Simulation summary

We ran r2SCAN+rVV10 on amorphous Sn-In-O (cation ratio Sn:In = 59:41) (remark: a learned potential made the glass) and found that its density is 6.65 g/cm^3. When amorphous SiAlZrON (31.6 at.% Si, 7.1 at.% Al, 2.9 at.% Zr, 15.8 at.% O and 42.6 at.% N) is calculated with r2SCAN with HSE06's shift (remark: a learned potential made the glass), the theoretical optical gap E<sub>opt</sub> from Tauc extrapolation is 3.704 eV and the refractive index (633 nm) is 1.995.